Simulation summary

[HSE06 ΔSCF on r²SCAN+rVV10 geometries] OH-terminated anatase TiO2(001) (4.7 terminal OH nm⁻²), C atom (in C9H24N3Ti; bonded to 3 H and N; one of 3 alike) of the adsorbed product of the step O-H* + Ti(NEtMe)4 → O-Ti(NEtMe)3* + HNEtMe, coverage 0.78 per nm² (remark: not checked against measurements; the real surface's full reconstruction is left out; the product may have lower forms): core-level C 1s binding-energy shift (relative to C bonded to 3 H and N in gaseous Ti(NEtMe)4, a mean over 4 such atoms) = -0.29 eV
[r²SCAN+rVV10] (100) germanium with a 2×1 dimer reconstruction and every dimer atom singly H-terminated, etch step (*Ge)2(*GeH)Ge• + FNO(g) → (*Ge)2(*GeH)GeF + NO(g) (the dangling bond taking F from FNO), 1.28 nm² cell (remark: its k-points omit Γ, so the gap may be too wide): highest occupied level of the slab relative to the vacuum level before reaction = -4.94 eV, pre-reaction lowest unoccupied energy level of the slab with respect to vacuum = -4.20 eV, slab HOMO energy vs. vacuum after reaction, with any gas-phase product removed = -5.22 eV, vacuum-aligned lowest unoccupied level of the product slab, free of gaseous products = -3.83 eV
[PBEsol on HSE06 geometries] α-quartz silica (#154), Ir_Si, charge -2, spin 1/2, about C1 symmetry: net spin magnetization summed over all Ir sites = 0.74 electrons, net spin magnetization summed over all O sites = 0.25 electrons, net spin magnetization summed over all Si sites = 0.01 electrons
[LAK on r²SCAN geometries] amorphous 3:1:2 indium-gallium-zinc oxide, Zn atom (bonded to 5 O; 3.29 Å from the defect) at interstitial H (charge -1; as a hydroxyl; nearest metals In at 2.5 Å, In at 2.6 Å, Zn at 2.6 Å, Zn at 2.7 Å and Zn at 2.7 Å) (remark: such values missed their lab check; a learned potential made the glass; metals trap two of the electrons, and in HSE06 such forms are almost never as stable as charge +1; includes a lasting rearrangement of the glass): ⁶⁷Zn quadrupolar coupling constant C_Q = 24.6 MHz
[r²SCAN] 4H-silicon carbide, Be_Si–Be_Si, in its lowest form at each charge (remark: the pair may not be bound; not checked against measurements): (-1/-2) level relative to the valence band maximum = 0.63 eV, ∂(ε(-1/-2) − E_VBM)/∂P = 2 meV/GPa, pressure dependence of the (-1/-2) level depth below EC, d(EC − ET)/dP = 0 meV/GPa
[PBEsol on r²SCAN geometries] extra Ir atom in borophosphosilicate glass at a 3:2:14 ratio of B to P to Si, mean over cells' lowest sites (remark: not checked against measurements; the glass is a bond-switching model): (+2/+1) level relative to the valence band maximum = 1.01 eV, (+1/0) level relative to the valence band maximum = 1.30 eV, (0/-1) level relative to the valence band maximum = 3.16 eV
[HSE06 on r²SCAN geometries] amorphous In-Zn oxide (In:Zn = 5:1), O atom (bonded to 4 In; 2.62 Å from the defect) at interstitial H (charge -1; as H on metal; nearest metals In at 1.9 Å, In at 1.9 Å, In at 3.1 Å, In at 3.3 Å and Zn at 3.4 Å) (remark: such values missed their lab check; a learned potential made the glass; usually not the lowest form at this charge): ¹⁷O QCC (C_Q) = -2.16 MHz
[r²SCAN molecular dynamics] Cl-covered Si0.5Ge0.5(100)(2×1) (two Cl per dimer, one on each atom), recoil ejection of GeCl from the surface, kick 50° from the outward normal at a random open azimuth to the group GeCl as a whole, which has 2 Ge-Ge and 1 Ge-Si bonds to the surface and whose Ge lies 2.05 Å below the highest atom, 1.22 nm² cell at 0 K, one trajectory after a recoil of 8.153 eV: upward displacement of the GeCl after 216.6 fs = 3.52 Å, upward displacement of the GeCl after 254.24 fs = 4.04 Å, upward displacement of the GeCl after 293.99 fs = 4.51 Å, upward displacement of the GeCl after 345.49 fs = 5.01 Å, upward displacement of the GeCl after 405.11 fs = 5.52 Å
[r²SCAN on r²SCAN+rVV10 geometries] hydroxyl-terminated beta-Ga2O3 (010) surface carrying 5.8 OH/nm² at terminal sites and 5.8 OH/nm² at bridging sites, Cl atom (in Cl3Ti; bonded to Ti; accepting an H bond from O) of the adsorbed product of the step O-H* + TiCl4 → O-TiCl3* + HCl, coverage 0.73 per nm² (remark: the product may have lower forms): net Bader charge of the chlorine atom in the ground state = -0.62 e, Q_Bader of Cl (final state, incl. core-hole charge) = 0.04 e, Bader electrons gained by the adsorbate upon core-hole creation (overestimates the charge transfer) = 0.25
[RPBE on rescaled r²SCAN geometries] added oxygen atom in amorphous TaB2, in one cell, at the highest saddle of the easiest endless path, with nearby atoms Ta 1.86, Ta 1.95, B 2.19 Å away, without zero-point energy (remark: not checked against measurements; one hop may have a higher saddle; for H in metallic glasses such barriers are mostly above the measured ones; a learned potential made the glass): permeation activation energy (per atom, referenced to gas-phase triplet O2) = 1.50 eV, activation energy for diffusion Qd = 3.60 eV
[RPBE on r²SCAN geometries] clean TiN(100), one impact of a neutral 35 eV Ar atom, incident along the normal, aimed at a point 0.1 Å from the highest Ti atom, on a line that passes 0.10 Å from Ti 0.2 Å below the top and 0.10 Å from N 2.2 Å below the top, slab at 0 K, at the moment of the greatest force on the projectile (remark: not checked against measurements; one trajectory, not a mean): potential energy with respect to the substrate at rest and the projectile at infinite separation = 21.99 eV
[PBEsol on r²SCAN geometries] niobium nitride Nb4N3 (#139), Au in solid solution, rich limits set by the pure elements or spontaneous vacancies, ignoring other compounds (remark: not checked against measurements): activation energy for interstitial diffusion at equilibrium under Nb-rich conditions, referenced to the most stable site = 4.83 eV, activation energy for interstitial diffusion at equilibrium under N-rich conditions, referenced to the most stable site = 6.86 eV